Crystal	Symmetry	Theory	Magnetic moment per atom [μB/atom]
NaRuO3	R-3, No. 148	r²SCAN	0.00